Simulation summary

Ba5GeSb2 (Pnma, No. 62) by r2SCAN+rVV10 -> theoretical direct band gap 0.77 eV, theoretical band gap including spin-orbit coupling 0.72 eV
RbThS2F (P2_1/m, No. 11) by HSE06 -> theoretical direct band gap 3.95 eV, theoretical band gap including spin-orbit coupling 3.91 eV, theoretical spin-orbit-corrected direct band-gap energy 3.93 eV